| Formula | Case | Functional | Remark | E_seg,min (from a bulk Rh substitutional site, negative if bound) [eV] |
|---|---|---|---|---|
| Ti at the Σ3 (112)[1-10] symmetric tilt grain boundary in fcc Rh | one solute atom per 0.71 nm² | RPBE | the same calculation in r2SCAN missed its lab check | -0.09 |